{"formula": "orthorhombic WB", "xc": "DFT (PBEsol)", "density of electronic states g(E) within roughly 0.2 eV on either side of the Fermi level [states/eV per atom]": 0.400, "average Fermi velocity [10⁵ m/s]": 6.576}
{"formula": "Fe2MnNi", "sg": "Fm-3m", "xc": "DFT (PBEsol)", "density of electronic states g(E) within roughly 0.2 eV on either side of the Fermi level [states/eV per atom]": 2.050, "average Fermi velocity [10⁵ m/s]": 1.517, "degree of spin polarisation around EF [%]": -17.02, "Voigt–Reuss–Hill shear modulus [GPa]": 45.46, "VRH-averaged elastic modulus E [GPa]": 125.6, "elastic stiffness c11 [GPa]": 180.6}